DFT results

SiCl4 adsorbed on α-cristobalite SiO2(101) with 4.9 OCH3 per nm² (coverage 0.61 per nm², intact) was studied in ωB97M-V//r2SCAN+rVV10 (remark: not checked against measurements; distant slab atoms move, so it may depend on the cell's size; at best metastable, as a reacted form is lower in r2SCAN+rVV10), where its adsorption energy (negative if bound) equals -0.43 eV.